Computed values

According to LDA, ordered TiGe0.5Si1.5 (C2) (remark: doubtful: it includes the strain energy of another functional's geometry) has a formation energy of -0.61 eV/atom.
At the PET-OMat-S (machine-learned potential) level, Au2PbP2 (Cmcm) shows a formation energy of -0.16 eV/atom.